DFT results

At the DFT (PBE) level, YSc4N5 (C2/m) shows a length of lattice vector a of 10.79 Å, a cell parameter along the b axis of 3.253 Å and a unit-cell parameter c of 7.982 Å.

According to DFT-LDA, ordered Hf0.5Ti0.5O2 (Pc) has a separation of the closest pair of atoms of 1.825 Å.